{"compound": "orthorhombic Hf0.5Zr0.5O2(100) on amorphous SiO2", "system": "Zr atom (bonded to 6 O at 1.97 to 2.48 Å; 2.2 Å from the defect's centre; 1.5 Å into the orthorhombic Hf0.5Zr0.5O2 from the interface) at an O vacancy with added 2 H (charge +4; 0.7 Å into the amorphous SiO2 from the interface) in a stack", "method": "HSE06 ΔSCF", "remark": "atoms' shifts narrowly missed their lab check; one small model of the interface; the alloy is an ordered stand-in; the passivant doesn't stay bonded at the defect", "core-level Zr 3d binding-energy shift (relative to the same atom without the defect) [eV]": 1.94}